Calculations on Sc2TiCu [P4/mmm, tetragonal] with HSE06 hybrid DFT yield a N(E) within ~0.2 eV of EF of 0.835 states/eV per atom and an average band velocity magnitude at EF of 3.122 10⁵ m/s.
With rMS-RPBEl, we obtain for Ba4Mg3Cu [P4/mmm] a N(E) within ~0.2 eV of EF of 0.987 states/eV per atom.